Simulation summary

When NaTlO2 in R-3m (at 4.5 GPa) is calculated with DFT-PBEsol, the (V − V0)/V0 is -4.817 %. We ran DFT-PBEsol on rhombohedral ScLiS2 in R-3m (at p = 2 GPa) and found that its (V − V0)/V0 is -3.076 %. When tetragonal AlBAs2 in P-4m2 (at p = 2 GPa) is calculated with DFT-PBEsol, the (V − V0)/V0 is -1.986 %. We ran DFT-PBEsol on w-BN in P63mc (at 3 GPa) and found that its (V − V0)/V0 is -0.761 %. When wurtzite AlN in P63mc (at 3 GPa) is calculated with DFT-PBEsol, the (V − V0)/V0 is -1.437 %. When L11 PtCu in R-3m (at 10 GPa) is calculated with DFT-PBEsol, the (V − V0)/V0 is -3.872 %. When theta-tantalum nitride (at p = 3 GPa) is calculated with DFT (r2SCAN), the (V − V0)/V0 is -0.816 %. We ran DFT-PBEsol on hexagonal close-packed rhenium (at p = 5 GPa) and found that its (V − V0)/V0 is -1.226 %. When AlB2-type molybdenum diboride (at p = 5 GPa) is calculated with DFT-PBEsol, the (V − V0)/V0 is -1.493 %. We ran DFT-PBEsol on trigonal AlYN2 in P3m1 (at p = 3 GPa) and found that its (V − V0)/V0 is -2.069 %. When rhombohedral AlH3 (aluminum hydride) in R-3c (at p = 1.5 GPa) is calculated with DFT-PBEsol, the (V − V0)/V0 is -3.727 %. We ran DFT-PBEsol on hcp Hf in P63/mmc (at 6 GPa) and found that its (V − V0)/V0 is -4.704 %.